Computed values

crystal, symmetry, case, method, remark, result
SrZn, Pnma, "(001) surface, 15.5 Å film", optB88-vdW, doubtful: it includes the strain energy of another functional's geometry, specific surface energy 0.59 J m⁻²
InHf₄MgN₂, No. 187, -, HSE06, -, electronic density of states near the Fermi level (within about 0.2 eV) 0.337 states/eV per atom